DFT results

compound; space group; system; theory; remark; result
amorphous hydrogenated silicon carbonitride (a-SiCN:H) containing 39 at.% hydrogen (Si36N22C28H54 model); -; reaction Si-N + H2 → Si-H + H-N of one molecule with one Si-N bond, at one 1.75 Å bond picked for a low transition state, with the attacked Si bonded to 2 N and 2 C, and the leaving N to 1 H and 2 Si at angles of 108° and 115° to the bond; rev-vdW-DF2 on r2SCAN+rVV10 geometries; "the same calculation in r2SCAN+rVV10 missed its lab check on reaction energies; the glass is a bond-switching model; the attacked bond doesn't fully break"; ΔEr with respect to the isolated gas molecule and the empty glass host (exothermic if < 0) 0.90 eV
InGaZnO4 (amorphous, quench rate = 270 K/ps); -; O atom (bonded to 2 In, 1 Ga and 1 Zn at 1.98 to 2.18 Å), defect-free, quenched sample 3; r2SCAN; "such values missed their lab check; a learned potential made the glass; the sign means little, as η is near 1"; "NQCC C_Q for ¹⁷O -1.40 MHz; EFG asymmetry parameter η 0.95"
4H-SiC; -; vacancy-mediated phosphorus diffusion on the silicon sublattice, path: the lowest for long-range travel within one plane, charge -2; HSE06; not checked against measurements; diffusion barrier 3.61 eV
α-Al2O3; R-3c, rhombohedral; substitutional iridium on the aluminum site (IrAl), net spin 1 μB at charge -1 and 2 μB at charge -2; HSE06; "one charge is never the lowest (negative U); the spin is unsure; the carrier changes its orbital on the way; such barriers missed their lab check, and real ones can be far lower"; "classical activation energy for electron capture at charge -1, from the CC diagram 0.10 eV; Marcus barrier height for electron trapping at the defect with charge -1 0.09 eV"
gas-phase reaction BMe2(OEt) → BHMe2 + MeCHO; -; -; ωB97M(2)//PBE0-D3(BJ); not checked against measurements; heat of reaction at 298 K (ΔH, negative if exothermic) 207.7 kJ mol⁻¹
SiBr(ads) on TiSi(210) (Si-term., b < c < a); -; -; rev-vdW-DF2; "this method missed its lab check; some starts fell apart, so it may be short-lived"; E_form (ref. SiH4(g), HBr(g), H2(g)) -1.31 eV
PtAl2; Fm-3m; N trapped at a vacancy of Pt, N next to 4 Al; RPBE on rescaled r2SCAN geometries; "not checked against measurements; a lower, broken-up form of the interstitial isn't counted"; "binding energy Eb between the vacancy and the N interstitial (zero-point vibrations omitted, positive if binding is favourable) 2.40 eV; zero-point-corrected vacancy binding energy E_bind of interstitial N (ZPE from r2SCAN, positive when binding is favorable) 2.41 eV"
the gas-phase ligand exchange Zn(CH3)2 + AlH3 → ZnH(CH3) + AlH2(CH3); -; -; collision-limit rate theory on r2SCAN-D4//ωB97X-D3(BJ); "not checked against measurements; no saddle was found, and the real rate may be far lower"; "log10 k∞ at 100 °C (upper limit, k∞ in cm³ molecule⁻¹ s⁻¹) -9.3; log10 k∞ at 200 °C (upper limit, k∞ in cm³ molecule⁻¹ s⁻¹) -9.3; log10 k∞ at 300 °C (upper limit, k∞ in cm³ molecule⁻¹ s⁻¹) -9.2; log10 k∞ at 400 °C (upper limit, k∞ in cm³ molecule⁻¹ s⁻¹) -9.2"
non-crystalline In-Zn oxide of metal composition In:Zn = 1:5; -; Zn atom (bonded to 4 O at 1.94 to 2.10 Å), defect-free, quenched sample 2; r2SCAN with semicore states; "such values missed their lab check; a learned potential made the glass; the sign means little, as η is near 1"; ⁶⁷Zn C_Q 15.2 MHz
amorphous In-Ga-Zn-O (In:Ga:Zn = 1:1:2); -; "O atom (neighbours Zn at 1.88 Å (which has 3 O), Zn at 2.09 Å (4 O), In at 2.13 Å (5 O), In at 2.26 Å (6 O); 2.23 Å from the defect) at an O vacancy (charge +2; the missing O was bonded to 1 Ga and 2 Zn; nearest metals Zn at 1.9 Å, Zn at 2.1 Å, Ga at 2.6 Å, Ga at 3.1 Å and Zn at 3.2 Å)"; LAK ΔSCF on r2SCAN geometries; "not checked against measurements; a learned potential made the glass; without the cell's charged background, about 0.2 eV higher per unit of positive charge"; O 1s XPS binding energy shift vs. the mean over O atoms in the defect-free film 0.03 eV
second intermediate in the aqueous cleavage of the Si-O bond of Si(OSiH3)2(NH2)-OSiH3 (a cluster model of silicon oxynitride) by HF2⁻; -; "3 further explicit waters, etchant at 1 mol/L, associative path; at this point: adduct"; B3LYP-D4/C-PCM; -; length of the Si–O bond to the leaving group 1.765 Å
wurtzite-type GaN with calcium substituted on 12.5% and titanium on 12.5% of the cation sites; -; stress-free, one quasi-random Ga36Ca6Ti6N48 cell, single domain; r2SCAN+rVV10; this method missed its lab check; "d33 piezoelectric coefficient 6.3 pm/V; d31 piezoelectric coefficient -2.6 pm/V; d15 piezoelectric coefficient -3.6 pm/V; piezoelectric strain coefficient d33,f of a laterally clamped film, along c 4.21 pm/V"
clean Ru(0001) surface; -; "reaction Ru(chd)(CO)3 → C9H7O3Ru* + H* (by C-H scission; Ru(chd)(CO)3 = tricarbonyl(1,3-cyclohexadiene)ruthenium) at a full inhibitor layer of ethanol (bound by EtOH → C2H5O* + ½ H2; 5.7 per nm²), less one molecule per cell,, 1.57 nm² cell"; optB88-vdW//r2SCAN+rVV10; "not checked against measurements; the inhibitors move aside, over an unknown barrier"; reaction energy before product desorption, relative to the separated reactants -0.33 eV
Mo adatom on the bcc Mo(321) surface; -; ideal cut; r2SCAN; not checked against measurements; "Vineyard attempt frequency along [-111] 8.2 THz; unstable-mode frequency at the saddle point, [-111] hop (magnitude) 2.7 THz"
amorphous In-Ga-Zn oxide (In:Ga:Zn = 4:2:3); -; O atom (bonded to 3 In at 2.08 to 2.09 Å), defect-free, quenched sample 3; r2SCAN; "such values missed their lab check; a learned potential made the glass"; "NQCC C_Q for ¹⁷O 4.18 MHz; EFG asymmetry parameter η 0.37"
aqueous half-reaction [Fe(C2H3O2)(H2O)5]²⁺ + e⁻ ⇌ [Fe(C2H3O2)(H2O)5]⁺; -; ligand, in any protonation state: acetate; r2SCAN-D4/SMD//B3LYP-D4 with 12 explicit outer waters; the method's mean absolute error on like measurements is 0.30 V; E°_red (vs. SHE) 0.31 V
GeH(SiH3)2-GeH3/HF2⁻ etch reaction (SiGe cluster model, Ge-Ge bond breaking, aqueous); -; 3 further explicit waters, etchant at 1 mol/L, direct path with no adduct; LC-ωPBE-D3(BJ)/SMD//B3LYP-D4; "this method missed its lab check; the change with temperature is unreliable; ωB97M-V's barriers for Ge and SiGe are far above those from measured etch rates"; log10 of the Eyring rate constant per bond (s⁻¹) at 80 °C and 1 M etchant -15.4
interstitial H near the interface of SiO2 on Si(110); -; 0.2 Å into the Si from interface 1, bonded to 1 Si at charge +1, bonded to 1 Si at charge -1; r2SCAN; "one site in one model; shallow levels aren't counted; its depth differs with its charge"; "preferred charge state for a Fermi level at the Si valence-band edge 1 e; stable charge state at the Si CBM -1 e"
gas-phase dissociation FeCpEt(CO)⁻ (rearranged) → FeCpEt⁻ + CO; -; -; ωB97M-V//ωB97X-D3(BJ); "not checked against measurements; far from the other functionals; the double hybrid and the other functionals disagree"; D(0 K) 0.90 eV
CHCHO(ads) → C2H2(ads) + O(ads) on the Ni(111) surface; -; -; rev-vdW-DF2; not checked against measurements; energy of reaction with all species adsorbed separately -0.75 eV
bare Cu(111); -; "reaction HfCp(NMe2)3 → C11H22HfN3* + H* (by C-H scission; HfCp(NMe2)3 = (cyclopentadienyl)tris(dimethylamido)hafnium) at a full inhibitor layer of hexafluoroacetylacetone (enol) (bound by Hhfac → C5HO2F6* + ½ H2; 2.7 per nm²), 1.48 nm² cell, gas at 10 Pa"; transition-state theory on r2SCAN+rVV10; "not checked against measurements; an unconfirmed saddle; the inhibitors move aside, over an unknown barrier; with estimated vibrations"; "Arrhenius parameter Ea for the rate constant from the adsorbed state at 250 °C 1.12 eV; log10 A (s⁻¹), reaction from the adsorbed state, 250 °C 12.7; base-10 logarithm of the unimolecular rate constant from the adsorbed state in s⁻¹ at 250 °C 2.0; log10 of the reactive sticking coefficient at 250 °C -11.7"
reactant complex (RC) of the protolysis WOF4(g) + CH3OH(g) → WO(CH3O)F3(g) + HF(g); -; singlet; ωB97X-D3(BJ); -; "d(H–F) for the bond formed by the reaction 2.43 Å; Mayer bond order of the H–F bond formed in the reaction 0.00"
cubic Y2O3; Ia-3, cubic; oxygen divacancy (VO–VO), charge -1, spin 1/2, about C2 symmetry, nucleus: Y with 4 O at 2.31 to 2.34 Å, with the most spin; PBEsol on HSE06 geometries; -; Voronoi atomic spin population ρ 0.287 electrons
amorphous Ga-Zn oxide (Ga:Zn = 1:2); -; "O atom (bonded to 1 Ga and 2 Zn; 2.75 Å from the defect) at an O vacancy (charge 0; the missing O was bonded to 4 Zn; nearest metals Zn at 1.5 Å, Zn at 1.5 Å, Zn at 1.8 Å, Ga at 2.9 Å and Zn at 3.0 Å)"; LAK on r2SCAN geometries; "such values missed their lab check; a learned potential made the glass"; NQCC C_Q for ¹⁷O 4.60 MHz